zinc silicon nitride [P3m1], point defect C_{N} (next to 1 Si), ε_biaxial = +3.6%, strain plane (0001) in the ordered-cell basis, doping level 1/18 | DFT-PBEsol | lattice parameter a: 3.153 Å | unit cell dimension c: 5.150 Å | average distance from the dopant site to its nearest neighbor: 1.751 Å | change in average atomic volume: 0.451 %
As1 Co1 Li1 [P4/nmm], neutral point defect Vac_{As}, 24-site supercell, all Δμ = 0 relative to the elemental phases | MACE-MPA-0 (machine-learned potential) | ΔEf: 2.87 eV
Al1 As6 In5(010) [Cm], 6.4 Å thick | RPBE (remark: doubtful: it includes the strain energy of another functional's geometry) | surface energy γ: 0.39 J/m2
hafnium zirconate(110) [I41/a], 5.4 Å thick | DFT-PBEsol (remark: doubtful) | shortest nearest-neighbor distance: 1.952 Å
Al1 Ga5 Sb6 [P3m1], point defect Si_{Sb} (site 6 of 6), 1 in every 18 substituted | DFT-PBEsol | calculated largest gap near EF: 0.202 eV | calculated HOMO-LUMO energy gap ΔEHL: 0.000 eV
S3 Se3 Sn2 Zr1 [Cm], 2D sheet, 1L nanosheet | PBE0@PBE (remark: doubtful) | electron affinity (EA): 4.86 eV
chromic bromide [R-3], 2D sheet, 1L nanosheet | rev-vdW-DF2 | ⟨dNN⟩: 2.502 Å | vertical distance between the top and bottom atoms: 2.871 Å | lattice parameter a: 6.326 Å
NiCuAl2 [P4/mmm], (110) surface, 4.1 Å film | MACE-MPA-0 (machine-learned potential) | surface energy γ: 1.29 J/m2
zinc-blende SiGe(110) [F-43m], film thickness: 7.8 Å, termination: H | DFT-PBEsol | IP: 4.54 eV
Pt1 S1 Se3 Sn1 [Pm], 2D sheet, 2 monolayers | PBE+D3(BJ) | calculated Eg: 0.71 eV
barium yttrium tantalate [Fm-3m], point defect Sn_{Ta}, 1 in every 4 substituted | DFT-PBE (remark: doubtful) | total spin magnetic moment of the cell: 0.004 μB | largest atomic spin magnetic moment: 0.005 μB
Ag2CuAl [Cm], (010) surface, 8.9 Å film | DFT (r2SCAN) | ⟨dNN⟩: 2.542 Å | film thickness (nucleus to nucleus): 7.305 Å | shortest nearest-neighbor distance: 2.415 Å
Al5 B1 N6 [R3], point defect Ge_{B}, 1 in every 4 substituted | DFT-PBEsol | calculated largest gap near EF: 3.187 eV | calculated HOMO-LUMO energy gap ΔEHL: 0.057 eV
Al4 As3 P1 [P-43m] | DFT (r2SCAN) | harmonic mean of the directional hole effective masses: 0.287 m_e | G_Hill: 46.35 GPa | Hill-averaged Young's modulus: 116.5 GPa | maximum zone-centre vibrational frequency of the computational cell: 400.8 cm⁻¹ | mixing energy relative to AlP and AlAs in the F-43m structure: 5.058 meV atom⁻¹ | Poisson's ratio νH in the Hill approximation: 0.257
tetragonal copper monoiodide, 2D sheet, 2 monolayers | PBEsol+D3(BJ) | IP: 4.67 eV [lab value: CuI (F-43m): ionisation energy = 5.2 eV]
S5 Sc4 Se1, neutral point defect Vac_{S} (site 3 of 5) in a sheet, 30-site supercell, all Δμ = 0 relative to the elemental phases | r2SCAN+D3(BJ)-ATM | ΔEf: 3.04 eV